AgHg2GaS4 (I-42m), interstitial S | the study of a defect (r2SCAN, against HSE06's band edges) | defect formation energy (DFE) with EF at the center of the band gap, under defect-favoring growth conditions 1.35 eV | interstitial formation energy at mid-gap (elemental reference) 1.35 eV
Ba3SnO5 (P4/ncc, No. 130), K_Ba | the study of a defect (r2SCAN, against HSE06's band edges, with one trapped carrier's self-interaction removed) | defect formation energy (DFE) with EF at the center of the band gap, under defect-favoring growth conditions -0.37 eV
6H-SiC (P63mc), Bi on Si's site | the study of a defect (r2SCAN, against HSE06's band edges) | defect formation energy (DFE) with EF at the center of the band gap, under defect-favoring growth conditions 4.92 eV
BeZnGe2As4 (I-42m), interstitial H | the study of a defect (r2SCAN, against HSE06's band edges) | defect formation energy (DFE) with EF at the center of the band gap, under defect-favoring growth conditions 1.55 eV
SnGeO4 (Cmmm, No. 65), Ni_i | the study of a defect (r2SCAN, against HSE06's band edges) | defect formation energy (DFE) with EF at the center of the band gap, under defect-favoring growth conditions 0.42 eV | interstitial formation energy at mid-gap (elemental reference) 0.30 eV
Y4Al4O11 (P1, No. 1), Mg_Al | the study of a defect (r2SCAN, against HSE06's band edges) | defect formation energy (DFE) with EF at the center of the band gap, under defect-favoring growth conditions -0.39 eV
GaAlSb2 (R3m), V on Ga's site | the study of a defect (r2SCAN, against HSE06's band edges) | defect formation energy (DFE) with EF at the center of the band gap, under defect-favoring growth conditions 1.23 eV | ΔHf of the defect at EF = E_VBM + Eg/2 on its energetically preferred site, in its most favorable growth limit 1.23 eV
In2AlSb3 (I-4m2, No. 119), Si_i | the study of a defect (r2SCAN+rVV10, against HSE06's band edges) | defect formation energy (DFE) with EF at the center of the band gap, under defect-favoring growth conditions 3.08 eV | interstitial formation energy at mid-gap (elemental reference) 3.08 eV
Sr5Sb2O2 (Ima2, No. 46), N_O | the study of a defect (r2SCAN+rVV10, against HSE06's band edges, with one trapped carrier's self-interaction removed) | defect formation energy (DFE) with EF at the center of the band gap, under defect-favoring growth conditions 0.37 eV
CdZnSi2As4 (I-4, No. 82), Cu_Zn | the study of a defect (r2SCAN, against HSE06's band edges) | defect formation energy (DFE) with EF at the center of the band gap, under defect-favoring growth conditions -0.05 eV | ΔHf of the defect at EF = E_VBM + Eg/2 on its energetically preferred site, in its most favorable growth limit -0.05 eV
AgCd2AlTe4 (I-42m), Hg on Al's site | the study of a defect (r2SCAN+rVV10, against HSE06's band edges) | defect formation energy (DFE) with EF at the center of the band gap, under defect-favoring growth conditions 0.21 eV
LN-type zinc metastannate, Be_i | the study of a defect (r2SCAN, against HSE06's band edges) | defect formation energy (DFE) with EF at the center of the band gap, under defect-favoring growth conditions -0.38 eV | interstitial formation energy at mid-gap (elemental reference) -3.53 eV
YMoN3 (C2/c, No. 15), Ta_Mo | the study of a defect (r2SCAN, against HSE06's band edges) | defect formation energy (DFE) with EF at the center of the band gap, under defect-favoring growth conditions 1.27 eV | ΔHf of the defect at EF = E_VBM + Eg/2 on its energetically preferred site, in its most favorable growth limit 1.27 eV
MgHg2Cd2Te5 (I-4m2, No. 119), Br_i | the study of a defect (r2SCAN+rVV10, against HSE06's band edges) | defect formation energy (DFE) with EF at the center of the band gap, under defect-favoring growth conditions 2.03 eV | interstitial formation energy at mid-gap (elemental reference) 0.45 eV
Li3PaS4 (P2/c, No. 13), Mo_Pa | the study of a defect (r2SCAN, against HSE06's band edges) | defect formation energy (DFE) with EF at the center of the band gap, under defect-favoring growth conditions 1.30 eV
La3InO6 (Cmc2_1, No. 36), H_i | the study of a defect (r2SCAN, against HSE06's band edges) | defect formation energy (DFE) with EF at the center of the band gap, under defect-favoring growth conditions 0.15 eV